First-principles data

Compound  Space group  Case  Theory  Change of the cell's net moment with one H atom added [μB]
ZnAl2SnP4  I-4  hydrogen in an interstitial position (H_{i})  SCAN  0.00
Ni3Ga3Ge4  Im-3m  hydrogen in an interstitial position (H_{i})  r²SCAN  0.00